At the evGW0@r2SCAN level, MgIn₂Se₂Te₂ (C2) (-2.4% biaxial strain in the (001) plane) shows a theoretical smallest valence-to-conduction band gap at the same k-point of 2.219 eV.

According to r2SCAN, Ga₈NAs₄Sb₃ (R3m) has a density of states within about 0.4 eV of the Fermi energy of 0.072 states/eV per atom.

At the PET-OMAD-S (machine-learned potential) level, CsAlSe₃ (Cc) shows a wavenumber of the lowest-lying optical phonon at the Brillouin zone centre (negative if imaginary) of 27.95 1/cm.

According to LDA, MgK₂SiTeSe₃ (Cm) (remark: doubtful: it includes the strain energy of another functional's geometry) has a ΔH_f of -1.01 eV per atom.

At the r2SCAN level, La4BiTe3 (Cmmm) shows a crystallographic density D_x of 6.821 g/cm3, a mean nearest-neighbour (NN) spacing of 3.268 Å, a cell length a of 9.238 Å, a unit-cell edge length b of 13.07 Å, a c lattice constant of 4.626 Å and a mean bond length between the Bi site and its 6 nearest neighbours of 3.268 Å.

According to r2SCAN, Na₂CrO₄ (R3̄) (-1% biaxial strain in the (0001) plane) has a lattice strain perpendicular to the (0001) planes of 0.676 %.

According to PET-OMAD-S (machine-learned potential), MoNbS₄ (Pmma) (remark: doubtful: it includes the strain energy of another functional's geometry) has a configurational energy (Pmmn ordering taken as zero) of 0.100 meV atom⁻¹.

At the BEEF-vdW level, TiPd₂Cu₄ (C2/m) shows an average volume per atom of 13.8 Å³ per atom.

According to MACE-MPA-0 (machine-learned potential), IrSi₂ (C2/m) has an average volume per atom of 14.7 Å³ per atom.

At the HSEsol level, Zr₂Ru₃CoSi₂Ge (Amm2) shows an average volume per atom of 14.5 Å³ per atom.

At the HSE06 level, Ba₂OHI (C2/m) shows a theoretical band gap of 4.19 eV.

According to r2SCAN, SrCu (Pm3̄m) has a theoretical band gap of 0.00 eV.

According to r2SCAN, Cu9In2Ge (P4/mmm) has a crystallographic density D_x of 9.080 g/cm3, a mean nearest-neighbour (NN) spacing of 2.617 Å, a cell length a of 3.770 Å, a c lattice constant of 11.25 Å and a mean bond length between the In site and its 12 nearest neighbours of 2.692 Å.

According to GW (G0W0@HSE06), MgSn₂ZnO₄ (Imm2) has a theoretical band gap of 3.05 eV.

According to MACE-MPA-0 (machine-learned potential), Sr₃Sc₂TiO₉ (P3̄m1) (remark: without LO-TO splitting) has a top zone-centre optical mode of 686 1/cm.

According to PBEsol, La₂Co₄SiGeN₂ (Amm2) (spins alternating (010) planes) has a density of states within about 0.4 eV of the Fermi energy of 0.845 states/eV per atom, a maximum site-projected spin moment of 0.000 μ_B and an energy relative to the ferromagnetically initialized state of 4.34 meV per Co atom.